{"compound": "CaMg2CdTe3Se", "space_group": "Immm", "method": "PET-MAD-S 1.6 (machine-learned potential)", "remark": "doubtful: the cell and its end members may not have kept one structure", "mixing energy relative to CaMg2CdSe4 and CaMg2CdTe4 in the I4/mmm structure [meV per atom]": 11.62}